## amorphous Na2Si2O5, reaction Na-O + H2 → Na-H + H-O of one molecule with one Na-O bond, at one 2.34 Å bond picked for a low transition state and for a low product, with the attacked Na bonded to 4 O, and the leaving O to 1 Si and 3 Na at angles of 101°, 104° and 135° to the bond
rev-vdW-DF2 on r²SCAN+rVV10 geometries results
remark: the same calculation in r2SCAN+rVV10 missed its lab check on reaction energies; a learned potential made the glass; other bonds change too; the search is unsure in glasses with a metal; the attacked bond doesn't fully break
energy of reaction from the separated gas molecule and glass, negative when energetically favored: 0.54 eV

## CC(O)CHC(O)O(ads) → OC(O)CHCO(ads) + C(ads) on Rh(100)
rev-vdW-DF2 results
remark: not checked against measurements
ΔE_rxn (species adsorbed separately): -1.00 eV